Simulation summary

| Crystal | Space group | Case | Theory | Result |
|---|---|---|---|---|
| rhombohedral Li4AgF5 (lithium silver fluoride) | R-3m | +2% (0001) biaxial strain | DFT (PBE) | E_strained − E_unstrained 2.824 meV per atom; mean in-plane stress (negative in compression) 2.647 GPa |
| NbW3S8 (niobium tungsten sulfide) | - | free-standing 2D crystal, uniaxial strain of +2.4% parallel to the shortest primitive vector, no Poisson relaxation | DFT (r2SCAN) | near-Fermi-level density of states (DOS, window half-width ≈ 0.2 eV) 0.256 states/eV per atom |
| SnBi2Se2Te2 | - | sheet | hybrid DFT (HSE06) | calculated E_gap 0.5 eV |
| hexagonal Pd2Cd intermetallic | P63/mmc | - | SCAN | near-Fermi-level density of states (DOS, window half-width ≈ 0.4 eV) 0.585 states/eV per atom |
| tetragonal Fe5Co3Pt2 intermetallic | P4/mmm | - | MACE-MPA-0 (machine-learned potential) | average volume per atom 13 Å^3/atom |
| cubic ordered Sn0.5Si0.5O2 | F-43m | - | hybrid DFT (HSE06) | calculated minimum direct band gap 4.854 eV |
| V4NiAs | P4/mcc | - | DFT (PBE) | maximum local spin moment 0.000 μB |
| rhombohedral ordered InTe0.5S0.5 | R-3m | - | PET-OMat-S (machine-learned potential) | bulk elastic modulus 47 GPa |